First-principles data

Formula & Case & Theory & Remark & log10 uptake rate on Ru(0001) minus log10 uptake rate on SiO$_{2}$ at 150 °C & log10 uptake rate on Ru(0001) minus log10 uptake rate on SiO$_{2}$ at 250 °C & log10 uptake rate on Ru(0001) minus log10 uptake rate on SiO$_{2}$ at 350 °C \\
\hline
pair of bare Ru(0001) and, as its reference, amorphous SiO$_{2}$ with 4.1 OH/nm² & initial uptake of tricarbonyl(1,3-cyclohexadiene)ruthenium after the inhibitor bis(dimethylamino)dimethylsilane (100 Pa; a full layer wherever it stays), precursor at 10 Pa & transition-state theory on r2SCAN+rVV10 (no better than guessing on published processes) & this method missed its lab check on sticking probabilities; first steps on ideal surfaces, not a film's selectivity; one patch of a glass that a learned potential made; the slab has a lower form; this approach missed its lab check on selectivity; uptake on Ru(0001) is rough; uptake on SiO2 may be too high & 7.7 & 5.9 & 4.6 \\